First-principles data

crystal	symmetry	system	theory	remark	result	measured
InCu5	Pm, monoclinic	-	optPBE-vdW	-	electronic density of states near the Fermi level (within about 0.4 eV) 0.307 states/eV per atom	-
YbAl2Ge2	-	(0001) film, about 14 Å thick, with In for the outermost Al	rMS-RPBEl	doubtful	electronic density of states near the Fermi level (within about 0.2 eV) 0.232 states/eV per atom	-
(100)-oriented Sc2Ga3AlN6 surface	C2/m, monoclinic	4.5 Å film	HISS+SOC	-	ionisation energy 3.74 eV	-
GaAl4Sb5	I-4	neutral Ga-on-Al antisite, 30-atom cell	B3LYP	-	calculated maximum bandgap in the neighbourhood of the Fermi energy 2.022 eV; calculated highest occupied to lowest unoccupied eigenvalue gap 2.022 eV	Al0.8Ga0.2Sb (alloy, F-43m): band gap = 1.49 eV (300 K, cast ingot, p-type 8.6e17 to 2.8e18 cm-3, optical)
(100)-oriented Ba4Sr4Ca5 surface	I4/m, tetragonal	22.2 Å film	r²SCAN+D3(BJ)	doubtful: it includes the strain energy of another functional's geometry	surface energy per unit area 0.42 J/m^2	-
Ga6NP3As2	Pm	Si substituting for Ga (site 5 of 6), 1 in 12	GGA-PBEsol	-	calculated highest occupied to lowest unoccupied eigenvalue gap 0.000 eV	-
Sn2Te3	R-3m, rhombohedral	2D sheet, 1 layer	rVV10	doubtful	cleavage energy E_cl 0.48 J/m^2	-
In7GaSe7S	Pm, monoclinic	neutral vacancy on the In sublattice (site 2 of 7), 32-atom cell, from the pure elements	HSE06+D3(BJ)	doubtful: it includes the strain energy of another functional's geometry	energy of formation 3.23 eV	-